First-principles data

Compound & Space group & System & Theory & Remark & Result \\
\hline
WSi2 & #139 & Nb diffusion via vacancies, on W's site, paired with a vacancy of W & r2SCAN & a structure wasn't relaxed in its final electronic state & Bader charge of Nb (in the lowest state) 0.79 e; magnetic moment of Nb (in the lowest state) 0 μB; relaxation volume (in the lowest state) 0.2 Å³; shortest Nb-Si distance (in the lowest state) 2.61 Å; shortest Nb-W distance (in the lowest state) 3.21 Å \\
Re & P63/mmc & Nb on Re's site at the I2 stacking fault on (0001) & r2SCAN & - & Bader charge of Nb (on the site nearest the fault plane) 1.18 e; distance from Nb to its nearest atom (on the site nearest the fault plane) 2.785 Å; Bader charge of Nb (far from the fault) 1.18 e; distance from Nb to its nearest atom (far from the fault) 2.797 Å; relaxation volume (far from the fault) 3.6 Å³ \\
amorphous Ru72B28 with one added Nb atom & - & relaxed from the largest voids, mean over sites & r2SCAN & a learned potential made the glass & Bader charge of Nb (at the easiest hop's saddle) 1.37 e; Bader volume of Nb (at the easiest hop's saddle) 11.8 Å³; magnetic moment of Nb (at the easiest hop's saddle) 0 μB; distance from Nb to its nearest atom (at the easiest hop's saddle) 2.35 Å \\